Calculated properties

Tm$_4$PtGe$_3$ (111) [Pmm2] | r2SCAN meta-GGA | surface energy: 1.1 J/m²
In$_{36}$RuTe$_{17}$Se$_{18}$ [Cm] | r²SCAN+rVV10 | shear modulus: 15 GPa | Young's modulus: 38 GPa